otherwise H-covered Si(001)-2×1, reaction H* + Cl* → HCl(g) (recombinative desorption) at neighbouring atoms of two dimers in one row (Si-H and Ge-Cl), 2.36 nm² cell by HSE06-D3(BJ)//r²SCAN+rVV10 with a ωB97M-V cluster correction (remark: r2SCAN+rVV10 missed its lab check on barriers; a lower path may exist; the saddle may be that of another motion) -> E_a 2.75 eV, reverse activation energy from the adsorbed products 0.01 eV